Relaxed structures from a DFT study of these cases:
- an N vacancy with added 2 H near the interface of Al2O3 on GaN(0001)
- an N vacancy near the interface of Al2O3 on GaN(0001)

They can include metastable forms and reference structures, such as a clean host or a free molecule. Learned potentials proposed many of the starting structures, and made any amorphous part.

A periodic cell (Al52Ga75H6N74O79, charge +3), relaxed in r2SCAN:
286
Lattice="11.4785 0 0 -0.4415 11.47 0 -0.3313 -0.3754 23.6772" pbc="T T T"
N 3.445 0.912 0.013
N 8.746 2.507 0.126
N 2.526 4.016 0.11
N 0.816 10.13 0.141
N 6.559 0.188 0.219
N 0.342 1.712 0.22
N 10.923 4.811 0.184
N 4.797 6.293 0.191
N 6.997 8.52 0.158
N 3.904 9.38 0.157
N 1.704 7.077 0.27
N 10.065 7.834 0.294
N 9.185 10.893 0.286
Ga 5.192 1.517 0.688
Ga 2.165 2.207 0.756
Ga 10.488 3.02 0.826
Ga 7.4 3.767 0.802
Ga 4.309 4.498 0.782
Ga 1.23 5.265 0.847
Ga 3.498 7.602 0.849
Ga 5.675 9.834 0.818
Ga 2.588 10.655 0.812
Ga 8.318 0.739 0.86
Ga 9.549 6.033 0.894
Ga 6.591 6.763 0.895
Ga 0.366 8.369 0.889
Ga 8.712 9.095 0.91
Ga 10.971 11.375 0.868
N 5.204 1.476 2.66
N 2.123 2.22 2.705
N 7.41 3.75 2.737
N 4.317 4.512 2.727
N 5.66 9.873 2.748
N 2.565 10.643 2.746
N 8.302 0.711 2.777
N 10.511 2.991 2.755
N 1.236 5.284 2.769
N 9.62 6.041 2.811
N 6.537 6.81 2.806
N 3.448 7.585 2.77
N 0.364 8.351 2.8
N 8.736 9.11 2.819
N 10.963 11.399 2.783
Ga 6.519 0.205 3.377
Ga 3.451 0.962 3.375
Ga 0.367 1.719 3.407
Ga 8.747 2.488 3.419
Ga 5.638 3.236 3.377
Ga 2.557 3.996 3.395
Ga 10.957 4.765 3.432
Ga 7.853 5.524 3.436
Ga 4.756 6.291 3.404
Ga 1.684 7.064 3.43
Ga 10.071 7.836 3.441
Ga 6.969 8.608 3.443
Ga 3.889 9.375 3.407
Ga 0.812 10.136 3.438
Ga 9.187 10.903 3.431
N 6.523 0.2 5.319
N 3.437 0.957 5.322
N 0.356 1.714 5.347
N 5.648 3.242 5.318
N 2.548 4.002 5.339
N 4.76 6.306 5.338
N 3.877 9.373 5.342
N 8.748 2.484 5.354
N 10.951 4.766 5.367
N 7.855 5.534 5.358
N 1.671 7.06 5.362
N 10.07 7.83 5.369
N 6.972 8.613 5.369
N 0.794 10.125 5.368
N 9.189 10.9 5.364
Ga -0.081 -0.066 6.013
Ga 8.29 0.694 5.985
Ga 5.196 1.462 5.975
Ga 2.115 2.22 5.999
Ga 10.517 2.981 6.01
Ga 7.412 3.75 5.983
Ga 4.319 4.516 5.957
Ga 1.234 5.279 6.015
Ga 9.623 6.044 5.996
Ga 6.531 6.819 5.975
Ga 3.435 7.587 5.979
Ga 0.355 8.341 6.014
Ga 8.751 9.113 6.003
Ga 5.639 9.893 5.984
Ga 2.555 10.648 5.996
N 8.289 0.683 7.929
N 5.182 1.466 7.918
N 7.415 3.753 7.921
N 4.316 4.526 7.893
N 9.615 6.04 7.931
N 6.539 6.833 7.906
N 3.425 7.591 7.917
N 8.766 9.111 7.941
N 5.63 9.9 7.923
N 2.538 10.647 7.939
N -0.072 -0.077 7.96
N 2.103 2.218 7.954
N 10.522 2.971 7.961
N 1.222 5.276 7.976
N 0.353 8.332 7.956
Ga 8.74 2.464 8.548
Ga 5.637 3.252 8.518
Ga 4.767 6.32 8.497
Ga 6.978 8.634 8.521
Ga 6.514 0.213 8.575
Ga 3.426 0.947 8.588
Ga 0.352 1.685 8.631
Ga 2.573 3.998 8.557
Ga 10.911 4.77 8.593
Ga 7.847 5.549 8.552
Ga 1.677 7.072 8.592
Ga 10.071 7.808 8.591
Ga 3.863 9.376 8.556
Ga 0.792 10.103 8.62
Ga 9.196 10.901 8.585
N 4.772 6.339 10.415
N 6.984 8.679 10.448
N 6.482 0.253 10.534
N 8.741 2.463 10.482
N 5.633 3.27 10.453
N 2.599 3.992 10.523
N 7.816 5.553 10.502
N 10.071 7.779 10.536
N 3.847 9.382 10.496
N 9.215 10.915 10.526
N 3.4 0.946 10.556
N 0.345 1.656 10.632
N 10.88 4.769 10.566
N 1.689 7.043 10.573
N 0.8 10.049 10.581
Ga 7.41 3.747 11.019
Ga 1.221 5.235 11.023
Ga 6.509 6.876 11.047
Ga 5.148 1.533 11.126
Ga 10.475 2.954 11.12
Ga 4.375 4.586 11.067
Ga 3.477 7.592 11.099
Ga 8.769 9.133 11.061
Ga 5.628 9.916 11.071
Ga 8.284 0.685 11.187
Ga 2.106 2.233 11.171
Ga 0.337 8.267 11.239
Ga 2.536 10.622 11.2
Ga -0.075 -0.176 11.292
Ga 9.531 6.049 11.257
H 8.3 0.639 12.721
O 6.546 7.36 12.815
O 4.768 2.049 12.947
O 7.361 3.414 12.854
O 4.782 4.816 12.915
O 1.161 5.02 12.871
O 3.801 7.471 12.916
O 9.037 9.008 12.89
O 5.306 9.921 12.888
O 1.908 2.421 13.096
O 10.445 3.014 13.052
O 8.992 6.17 13.09
O -0.258 10.752 13.099
O 2.568 10.887 13.089
O 0.237 7.927 13.151
Al 8.103 7.707 13.615
Al 5.706 3.43 13.701
Al 0.585 3.522 13.748
Al 8.79 2.924 13.846
Al 5.264 8.304 13.793
Al 0.876 6.441 13.899
Al 3.963 6.038 13.955
Al 10.53 9.241 14.009
Al 4.154 10.752 13.959
Al 3.357 2.154 14.082
Al 1.118 11.202 14.303
O 8.668 1.368 14.735
O -0.333 5.582 14.818
Al 9.361 5.801 14.844
O 6.9 8.624 14.815
O 5.513 0.441 14.94
O 4.116 3.554 14.941
O 2.394 6.193 14.866
O 9.517 7.699 15.045
O 4.18 9.325 15.001
O 0.399 0.881 15.124
O 9.039 4.061 15.135
O 5.077 6.81 15.052
O 3.058 0.759 15.182
O 6.676 2.975 15.176
O 9.423 10.257 15.181
Al 10.132 0.501 15.327
O 0.719 9.714 15.268
Al 7.012 1.168 15.531
O 0.829 3.432 15.505
O 7.543 5.955 15.679
Al 7.91 9.66 15.86
Al 6.464 7.32 16.103
Al 7.508 4.212 16.21
Al 4.485 0.787 16.46
Al -0.095 4.818 16.451
O 7.228 11.112 16.506
Al 0.49 1.982 16.602
Al 2.358 6.353 16.641
Al 4.344 3.887 16.651
Al 3.968 9.064 16.684
O 10.288 1.283 16.891
O 9.797 5.842 16.925
Al 9.492 7.605 16.885
O 2.45 8.124 16.943
Al 0.926 9.155 16.901
O 7.876 8.327 17.041
O 6.108 1.419 17.152
O 5.931 4.461 17.236
O 3.801 2.322 17.256
O 0.821 6.028 17.288
O 5.256 7.993 17.367
O 10.713 8.795 17.387
O 3.916 10.703 17.438
O 3.363 5.144 17.487
O -0.251 3.434 17.646
O 8.497 3.752 17.708
Al 7.125 0.368 18.034
Al 9.593 2.413 18.032
O 1.438 1.347 18.073
Al 9.114 5.29 18.497
O 1.504 9.855 18.509
Al 2.948 2.168 18.738
O 8.464 1.159 18.774
O 9.198 7.196 18.944
Al 5.897 4.618 18.978
Al 5.075 7.679 19.097
Al 10.278 9.279 19.061
H 8.293 7.454 19.199
O 5.87 10.8 19.234
Al 1.486 -0.049 19.252
Al 4.041 10.659 19.329
O -0.652 10.972 19.347
Al 0.224 3.456 19.437
O 2.08 3.612 19.35
Al 3.089 5.167 19.411
O 8.678 10.068 19.38
O 10.636 4.988 19.488
O 7.513 5.199 19.505
O 4.777 5.994 19.508
O 3.731 8.809 19.462
O 3.303 0.594 19.562
O 10.518 2.148 19.615
Al 1.911 8.396 19.612
Al 9.821 0.463 19.7
O 1.911 6.545 19.652
O 4.877 3.418 19.756
O 0.043 8.197 19.776
Al 0.108 6.447 19.865
O 6.561 8.082 19.93
Al 7.083 9.732 19.892
O 1.522 -0.186 21.209
Al 7.79 5.217 21.215
O 6.745 2.096 21.323
O 0.546 3.668 21.342
O 3.2 5.005 21.347
O 3.933 10.656 21.307
O 9.29 0.606 21.44
Al 5.179 2.792 21.442
O 1.922 8.741 21.428
O 3.417 2.242 21.582
O 8.947 3.93 21.614
O 10.898 6.291 21.588
Al 3.139 0.463 21.735
O 8.121 6.887 21.72
O 4.832 7.696 21.724
O 10.159 9.262 21.714
O 7.284 9.727 21.659
O 6.077 4.973 21.827
Al 8.344 2.131 21.918
Al 2.255 3.607 21.913
Al 6.667 8.054 21.92
Al 0.501 9.743 21.95
Al 10.63 4.532 22.008
Al 4.483 5.977 22.011
Al 3.607 9.032 21.97
Al 9.759 7.518 22.148
Al 8.815 10.453 22.152
H 6.128 4.556 22.725
H 6.264 -0.213 22.875
H -0.012 1.308 22.876
H 1.343 6.728 22.928
N 5.313 2.956 23.617

A periodic cell (Al52Ga75H6N74O79, charge +3), relaxed in r2SCAN:
286
Lattice="11.4785 0 0 -0.4415 11.47 0 -0.3313 -0.3754 23.6772" pbc="T T T"
N 0.785 10.098 0.043
N 8.71 2.507 0.147
N 2.505 4.02 0.096
N 10.899 4.815 0.129
N 6.54 0.188 0.228
N 0.321 1.707 0.194
N 4.776 6.281 0.186
N 6.978 8.525 0.163
N 3.907 9.382 0.195
N 1.686 7.074 0.255
N 10.026 7.829 0.313
N 9.144 10.91 0.299
Ga 5.164 1.507 0.682
Ga 2.146 2.202 0.732
Ga 10.475 3.023 0.8
Ga 7.373 3.798 0.807
Ga 4.285 4.493 0.783
Ga 1.205 5.268 0.827
Ga 3.477 7.6 0.848
Ga 5.667 9.838 0.844
Ga 2.541 10.642 0.767
Ga 10.964 11.352 0.819
Ga 8.288 0.743 0.891
Ga 9.542 6.027 0.891
Ga 6.562 6.768 0.891
Ga 0.344 8.371 0.86
Ga 8.686 9.102 0.921
N 5.186 1.474 2.655
N 2.107 2.221 2.683
N 10.497 2.993 2.733
N 7.391 3.753 2.738
N 4.301 4.511 2.723
N 2.54 10.643 2.716
N 10.951 11.395 2.749
N 8.284 0.716 2.797
N 1.217 5.284 2.751
N 9.604 6.036 2.805
N 6.522 6.812 2.802
N 3.433 7.582 2.767
N 0.349 8.351 2.78
N 8.72 9.113 2.827
N 5.65 9.877 2.767
Ga 6.501 0.209 3.389
Ga 3.431 0.957 3.359
Ga 0.352 1.714 3.383
Ga 8.735 2.496 3.416
Ga 5.62 3.234 3.376
Ga 2.538 3.995 3.383
Ga 10.944 4.762 3.425
Ga 7.836 5.527 3.436
Ga 4.742 6.292 3.403
Ga 1.666 7.066 3.418
Ga 10.06 7.837 3.431
Ga 3.867 9.38 3.394
Ga 0.796 10.135 3.423
Ga 9.181 10.907 3.426
Ga 6.956 8.609 3.452
N 6.513 0.205 5.327
N 3.426 0.958 5.309
N 0.346 1.714 5.328
N 5.638 3.244 5.316
N 2.538 4.005 5.329
N 4.753 6.31 5.335
N 3.866 9.378 5.333
N 8.74 2.49 5.351
N 10.943 4.768 5.36
N 7.846 5.538 5.356
N 1.661 7.063 5.353
N 10.062 7.832 5.362
N 6.965 8.615 5.374
N 0.784 10.128 5.356
N 9.183 10.904 5.36
Ga 11.391 -0.063 6.008
Ga 8.284 0.698 5.983
Ga 5.183 1.466 5.973
Ga 2.104 2.221 5.986
Ga 10.512 2.983 6.003
Ga 7.403 3.754 5.981
Ga 4.309 4.519 5.952
Ga 1.226 5.282 6.008
Ga 9.616 6.047 5.993
Ga 6.524 6.822 5.977
Ga 3.426 7.592 5.972
Ga 0.347 8.345 6.007
Ga 8.746 9.117 6.001
Ga 5.629 9.895 5.984
Ga 2.544 10.651 5.989
N 8.289 0.689 7.929
N 5.177 1.471 7.917
N 2.098 2.222 7.942
N 7.414 3.759 7.919
N 4.315 4.532 7.888
N 9.613 6.045 7.929
N 6.539 6.839 7.908
N 3.425 7.598 7.911
N 8.767 9.117 7.939
N 5.63 9.906 7.923
N 2.535 10.652 7.934
N -0.075 -0.072 7.957
N 10.521 2.975 7.954
N 1.221 5.282 7.97
N 0.351 8.338 7.952
Ga 8.74 2.47 8.545
Ga 5.636 3.258 8.516
Ga 2.572 4 8.548
Ga 4.767 6.327 8.496
Ga 6.979 8.64 8.523
Ga 6.513 0.22 8.573
Ga 3.421 0.953 8.586
Ga 0.35 1.691 8.628
Ga 10.909 4.775 8.588
Ga 7.845 5.554 8.555
Ga 1.678 7.079 8.584
Ga 10.069 7.814 8.59
Ga 3.862 9.384 8.553
Ga 0.79 10.11 8.618
Ga 9.195 10.906 8.588
N 4.781 6.348 10.414
N 6.994 8.686 10.45
N 6.488 0.264 10.534
N 8.747 2.473 10.478
N 5.638 3.277 10.451
N 2.607 3.996 10.511
N 7.82 5.559 10.507
N 10.074 7.785 10.538
N 3.855 9.396 10.494
N 9.218 10.922 10.534
N 3.398 0.957 10.554
N 0.348 1.663 10.628
N 10.883 4.776 10.562
N 1.699 7.053 10.565
N 0.804 10.057 10.583
Ga 7.415 3.752 11.023
Ga 1.23 5.241 11.002
Ga 5.148 1.541 11.123
Ga 10.48 2.961 11.122
Ga 4.381 4.593 11.063
Ga 6.517 6.886 11.058
Ga 3.487 7.605 11.095
Ga 8.777 9.139 11.076
Ga 5.639 9.925 11.068
Ga 8.289 0.698 11.186
Ga 2.105 2.245 11.177
Ga 0.344 8.273 11.232
Ga 2.543 10.633 11.199
Ga -0.07 -0.168 11.299
Ga 9.537 6.054 11.261
H 8.313 0.681 12.725
O 1.189 5.023 12.842
O 6.582 7.383 12.825
O 4.765 2.057 12.945
O 7.37 3.407 12.856
O 4.804 4.826 12.909
O 3.848 7.499 12.904
O 9.068 9.016 12.907
O 5.352 9.937 12.89
O 1.896 2.434 13.101
O 10.448 3.01 13.054
O 9.006 6.173 13.099
O 0.253 7.928 13.142
O -0.241 10.771 13.109
O 2.599 10.902 13.091
Al 8.141 7.71 13.63
Al 5.713 3.43 13.702
Al 0.573 3.565 13.76
Al 5.306 8.32 13.801
Al 8.795 2.903 13.851
Al 3.992 6.064 13.935
Al 0.872 6.431 13.872
Al 10.568 9.236 14.027
Al 4.189 10.761 13.951
Al 3.351 2.171 14.078
Al 1.147 11.213 14.3
O -0.333 5.48 14.737
O 8.699 1.355 14.775
O 2.407 6.213 14.809
O 5.525 0.452 14.945
O 4.117 3.566 14.933
Al 9.362 5.782 14.859
O 6.958 8.612 14.854
O 4.232 9.34 14.997
O 9.043 4.03 15.15
O 5.096 6.823 15.054
O 9.609 7.685 15.065
O 3.066 0.785 15.191
O 0.436 0.865 15.169
O 6.684 2.962 15.174
O 0.767 9.719 15.249
O 9.467 10.245 15.219
Al 10.172 0.487 15.354
Al 7.029 1.153 15.538
O 0.861 3.415 15.522
O 7.546 5.934 15.635
Al 7.977 9.622 15.923
Al 6.508 7.302 16.108
Al 7.495 4.212 16.205
Al -0.093 4.799 16.408
Al 4.492 0.814 16.465
O 7.25 11.079 16.531
Al 0.559 1.972 16.634
Al 4.302 3.918 16.64
Al 2.356 6.404 16.571
Al 4.028 9.08 16.681
O 10.341 1.265 16.933
O 9.784 5.804 16.881
Al 9.646 7.591 16.933
O 2.504 8.154 16.904
Al 1.008 9.207 16.892
O 0.792 6.083 17.143
O 7.994 8.263 17.084
O 6.13 1.42 17.157
O 5.903 4.473 17.223
O 3.8 2.345 17.269
O 3.329 5.203 17.449
O 5.321 8.008 17.361
O 10.829 8.84 17.411
O 3.952 10.72 17.432
O -0.261 3.437 17.646
O 8.479 3.791 17.721
Al 9.565 2.451 17.932
Al 7.128 0.354 18.038
O 1.453 1.451 18.194
Al 9.131 5.37 18.512
O 1.565 9.895 18.502
O 8.475 1.204 18.746
Al 3.117 2.256 18.862
Al 5.852 4.606 18.965
O 9.707 7.205 18.974
Al 5.085 7.66 19.076
Al 10.26 9.239 19.074
O 5.895 10.781 19.234
Al 1.489 -0.028 19.252
O 2.119 3.704 19.32
O 8.651 10.075 19.336
Al 4.062 10.65 19.328
O -0.676 11.009 19.284
Al 0.321 3.558 19.378
Al 2.966 5.313 19.365
O 3.754 8.8 19.42
O 10.625 4.94 19.535
O 7.484 5.236 19.48
O 4.715 5.98 19.488
O 1.718 6.631 19.548
Al 9.737 0.343 19.64
O 3.36 0.604 19.583
O 10.488 2.221 19.655
O 4.849 3.331 19.709
Al 1.947 8.443 19.655
Al -0.178 6.657 19.779
Al 7.077 9.657 19.867
O 6.519 8.043 19.967
O 0.11 8.496 20.064
H 9.93 2.664 20.315
O 1.529 -0.265 21.149
Al 7.749 5.184 21.191
O 6.687 2.045 21.321
O 0.531 3.647 21.311
O 3.12 5.075 21.317
O 3.957 10.644 21.314
O 9.249 0.617 21.395
Al 5.143 2.782 21.447
O 3.365 2.257 21.546
O 8.938 3.852 21.534
O 2.032 8.682 21.474
O 10.806 6.347 21.562
O 7.24 9.724 21.64
Al 3.122 0.435 21.697
O 10.009 9.256 21.748
O 6.014 4.892 21.782
O 8.044 6.827 21.766
O 4.821 7.677 21.75
Al 0.459 9.589 21.778
Al 2.231 3.639 21.903
Al 10.626 4.579 21.941
Al 6.633 8.043 21.915
Al 8.251 2.082 21.975
Al 4.442 5.972 22.009
Al 3.652 9.039 22.024
Al 9.651 7.527 22.171
Al 8.746 10.466 22.171
H 6.071 4.503 22.696
H 6.246 -0.227 22.884
H -0.018 1.303 22.85
H 1.346 6.738 22.912
N 5.282 2.948 23.61
N 3.091 0.532 23.658

A periodic cell (Al52Ga75H6N74O79, charge +3), relaxed in r2SCAN:
286
Lattice="11.4785 0 0 -0.4415 11.47 0 -0.3313 -0.3754 23.6772" pbc="T T T"
N 8.903 2.296 0.037
N 5.592 3.34 0.002
N 10.886 4.791 0.038
N 0.811 10.091 0.032
N 2.491 4.01 0.075
N 6.559 0.191 0.22
N 0.38 1.669 0.168
N 4.728 6.292 0.194
N 1.672 7.071 0.241
N 6.977 8.537 0.157
N 3.912 9.378 0.177
N 10.036 7.806 0.301
N 9.185 10.831 0.279
H 8.182 2.864 0.47
Ga 5.199 1.535 0.699
Ga 2.188 2.185 0.715
Ga 2.565 10.653 0.748
Ga 10.578 2.993 0.761
Ga 4.218 4.506 0.787
Ga 1.211 5.261 0.792
Ga 3.45 7.614 0.837
Ga 0.357 8.382 0.847
Ga 5.656 9.852 0.834
Ga 10.991 11.328 0.804
Ga 8.327 0.61 0.883
Ga 7.009 4.356 0.851
Ga 9.688 6.031 0.908
Ga 6.455 6.862 0.9
Ga 8.695 9.062 0.924
N 5.192 1.478 2.67
N 2.112 2.224 2.673
N 10.501 2.999 2.69
N 7.373 3.8 2.689
N 4.289 4.524 2.731
N 1.205 5.286 2.723
N 2.544 10.649 2.705
N 10.954 11.396 2.735
N 8.291 0.716 2.776
N 9.607 6.038 2.795
N 6.508 6.836 2.812
N 3.423 7.593 2.762
N 0.346 8.356 2.769
N 8.719 9.113 2.827
N 5.649 9.887 2.759
Ga 6.502 0.216 3.389
Ga 3.433 0.959 3.358
Ga 0.357 1.712 3.37
Ga 8.724 2.516 3.361
Ga 5.611 3.238 3.375
Ga 2.528 3.997 3.381
Ga 10.948 4.755 3.424
Ga 7.836 5.553 3.446
Ga 4.723 6.304 3.413
Ga 1.66 7.069 3.41
Ga 10.065 7.85 3.437
Ga 3.865 9.388 3.392
Ga 0.803 10.14 3.416
Ga 9.192 10.91 3.427
Ga 6.952 8.63 3.462
N 6.515 0.212 5.323
N 3.424 0.965 5.307
N 0.343 1.72 5.314
N 8.735 2.503 5.306
N 5.638 3.254 5.31
N 2.532 4.012 5.323
N 10.94 4.773 5.35
N 4.749 6.319 5.339
N 1.658 7.066 5.344
N 3.866 9.385 5.331
N 0.785 10.133 5.348
N 7.847 5.552 5.355
N 10.062 7.837 5.361
N 6.964 8.625 5.378
N 9.184 10.911 5.355
Ga -0.086 -0.057 6.007
Ga 8.286 0.712 5.973
Ga 5.183 1.473 5.972
Ga 2.1 2.227 5.984
Ga 10.505 2.985 5.992
Ga 7.404 3.761 5.974
Ga 4.305 4.526 5.952
Ga 1.224 5.288 6.01
Ga 9.618 6.054 5.998
Ga 6.52 6.833 5.984
Ga 3.422 7.601 5.975
Ga 0.349 8.352 6.009
Ga 8.746 9.126 6.006
Ga 5.627 9.905 5.989
Ga 2.544 10.658 5.991
N 8.29 0.697 7.918
N 5.176 1.477 7.912
N 2.095 2.227 7.937
N 10.518 2.98 7.941
N 7.415 3.764 7.909
N 4.313 4.538 7.884
N 9.613 6.05 7.928
N 6.539 6.844 7.909
N 3.423 7.605 7.91
N 0.35 8.343 7.95
N 8.767 9.123 7.939
N 5.629 9.912 7.924
N 2.534 10.658 7.933
N -0.075 -0.066 7.952
N 1.219 5.287 7.967
Ga 8.74 2.477 8.545
Ga 5.636 3.264 8.515
Ga 4.765 6.332 8.499
Ga 6.979 8.646 8.529
Ga 6.514 0.228 8.573
Ga 3.418 0.96 8.588
Ga 0.348 1.697 8.63
Ga 2.571 4.004 8.551
Ga 10.908 4.777 8.591
Ga 7.845 5.558 8.559
Ga 1.677 7.085 8.588
Ga 10.069 7.819 8.597
Ga 3.861 9.391 8.557
Ga 0.789 10.115 8.623
Ga 9.195 10.913 8.59
N 5.638 3.281 10.446
N 4.782 6.351 10.415
N 6.487 0.271 10.53
N 8.747 2.478 10.474
N 2.608 3.999 10.51
N 7.821 5.561 10.508
N 10.074 7.788 10.54
N 6.995 8.691 10.452
N 3.856 9.401 10.494
N 9.218 10.925 10.534
N 3.395 0.963 10.552
N 0.346 1.667 10.625
N 10.885 4.778 10.559
N 1.7 7.058 10.563
N 0.803 10.06 10.583
Ga 7.413 3.754 11.029
Ga 1.232 5.246 11.005
Ga 5.145 1.546 11.125
Ga 10.479 2.964 11.131
Ga 4.382 4.596 11.069
Ga 6.519 6.89 11.063
Ga 3.489 7.61 11.098
Ga 8.778 9.143 11.087
Ga 5.639 9.931 11.072
Ga 8.288 0.703 11.187
Ga 2.101 2.251 11.187
Ga 0.344 8.276 11.239
Ga 2.542 10.638 11.204
Ga -0.069 -0.163 11.307
Ga 9.538 6.055 11.269
H 8.316 0.686 12.723
O 1.197 5.03 12.838
O 6.595 7.387 12.826
O 4.756 2.059 12.939
O 7.363 3.398 12.856
O 4.806 4.827 12.912
O 3.86 7.504 12.902
O 9.079 9.014 12.915
O 5.357 9.943 12.891
O 1.885 2.441 13.105
O 10.443 3.012 13.055
O 9.015 6.168 13.103
O 0.256 7.927 13.143
O -0.235 10.779 13.113
O 2.599 10.903 13.088
Al 8.155 7.705 13.641
Al 5.708 3.424 13.713
Al 0.559 3.588 13.781
Al 5.318 8.325 13.806
Al 8.787 2.892 13.858
Al 3.997 6.07 13.936
Al 0.87 6.43 13.878
Al 10.58 9.241 14.042
Al 4.188 10.766 13.954
Al 3.342 2.169 14.08
Al 1.147 11.222 14.314
O -0.327 5.441 14.723
O 8.7 1.34 14.771
O 2.41 6.223 14.805
O 5.523 0.457 14.944
O 4.119 3.557 14.931
Al 9.366 5.766 14.872
O 6.974 8.604 14.859
O 4.238 9.342 14.994
O 9.035 4.02 15.149
O 5.103 6.827 15.053
O 9.624 7.673 15.076
O 3.069 0.775 15.186
O 0.44 0.861 15.201
O 6.688 2.951 15.177
O 0.773 9.711 15.243
O 9.482 10.244 15.23
Al 10.172 0.493 15.384
Al 7.033 1.142 15.543
O 0.876 3.412 15.535
O 7.549 5.923 15.64
Al 7.997 9.607 15.932
Al 6.519 7.294 16.112
Al 7.499 4.198 16.219
Al -0.078 4.796 16.422
Al 4.493 0.816 16.473
O 7.249 11.061 16.519
Al 4.29 3.907 16.64
Al 2.354 6.412 16.567
Al 0.559 1.985 16.672
Al 4.043 9.086 16.679
O 9.789 5.777 16.873
O 2.521 8.16 16.911
Al 1.02 9.208 16.89
O 10.33 1.283 16.95
Al 9.666 7.57 16.957
O 0.767 6.145 17.104
O 8.01 8.249 17.095
O 6.132 1.402 17.16
O 5.892 4.469 17.219
O 3.796 2.335 17.277
O 3.283 5.173 17.432
O 5.336 8.018 17.355
O 10.838 8.844 17.413
O 3.963 10.718 17.438
O -0.244 3.465 17.665
O 8.488 3.776 17.732
Al 7.129 0.323 18.031
Al 9.572 2.439 18.015
O 1.454 1.484 18.235
Al 9.152 5.345 18.517
O 1.582 9.911 18.496
O 8.441 1.167 18.763
Al 3.256 2.313 18.943
Al 5.831 4.613 18.965
O 9.732 7.133 18.958
Al 5.09 7.653 19.064
Al 10.316 9.311 19.062
O 5.921 10.728 19.224
Al 1.534 0.004 19.259
O 8.705 10.072 19.335
Al 4.093 10.641 19.335
O -0.629 11.033 19.317
Al 0.296 3.382 19.414
O 2.124 3.683 19.383
Al 2.945 5.304 19.361
O 4.683 5.983 19.422
O 3.767 8.794 19.43
O 7.493 5.223 19.458
O 1.717 6.631 19.521
Al 9.808 0.443 19.644
O 3.406 0.612 19.605
O 10.632 4.883 19.65
Al 1.959 8.442 19.634
O 10.396 2.225 19.663
O 4.829 3.305 19.668
Al -0.154 6.65 19.753
Al 7.133 9.616 19.829
O 6.538 8.007 19.957
O 0.126 8.499 20.036
H 9.239 3.462 20.508
O 1.59 -0.265 21.163
Al 7.564 5.189 21.182
O 0.564 3.552 21.346
O 3.113 5.096 21.323
O 4 10.62 21.317
O 9.273 0.515 21.394
O 6.671 2.04 21.366
O 8.926 3.79 21.404
Al 5.223 2.978 21.524
O 2.045 8.656 21.462
O 3.451 2.287 21.572
O 5.917 4.804 21.643
O 10.872 6.373 21.566
O 7.268 9.675 21.619
Al 3.201 0.457 21.677
O 10.05 9.2 21.75
Al 10.716 4.599 21.817
O 8.034 6.77 21.8
O 4.84 7.634 21.755
Al 0.495 9.584 21.758
Al 8.26 1.898 21.88
Al 2.267 3.623 21.862
Al 6.63 8.022 21.894
Al 4.506 5.899 22.006
Al 3.67 9.007 21.995
Al 8.782 10.382 22.142
Al 9.66 7.489 22.152
H 0.049 1.275 22.824
H 6.236 -0.223 22.875
H 1.347 6.745 22.898
N 3.141 0.535 23.657
